Simulation summary

1. a rearranged form of fluorinated monoclinic ZrO2(-111), with F, after adsorbing 0.8 HF per nm², 1.33 nm² cell: r2SCAN+rVV10 (remark: a rebuilt layer, which a real surface needn't reach; from a provisional projection) mean F-Zr ICOHP for added F bonded to 2 Zr -3.66 eV, mean ICOBI per F–Zr bond, added F with 2 Zr neighbours 0.41